Computed values

| Crystal | Method | Remark | n(1550 nm) |
|---|---|---|---|
| amorphous As50Ge10Se40 | r²SCAN with HSE06's shift | a learned potential made the glass | 3.069 |
| amorphous Sb26Ge12S37Se25 | r²SCAN with HSE06's shift | a learned potential made the glass | 2.657 |
| amorphous Si45Sb22Te33 | r²SCAN with HSE06's shift | a learned potential made the glass | 4.347 |
| a-Ge$_{0.14}$Sb$_{0.33}$Se$_{0.53}$ | r²SCAN with HSE06's shift | a learned potential made the glass | 3.552 |
| amorphous Ag5Sn5Se78S12 | r²SCAN with HSE06's shift | a learned potential made the glass | 3.170 |
| a-Ge$_{0.47}$Si$_{0.15}$Te$_{0.29}$S$_{0.09}$ | r²SCAN with HSE06's shift | a learned potential made the glass | 4.118 |
| amorphous Ge8S56Se36 | r²SCAN with HSE06's shift | a learned potential made the glass | 2.235 |
| a-Ge$_{0.33}$Se$_{0.67}$ | r²SCAN with HSE06's shift | a learned potential made the glass | 2.484 |